DFT results

compound, symmetry, method, computed excess of the least direct gap over the band gap by DD-RSH-CAM [eV]
tetragonal TiSn2O6, "P4_2/mnm, no. 136", DD-RSH-CAM with spin-orbit coupling, 0.00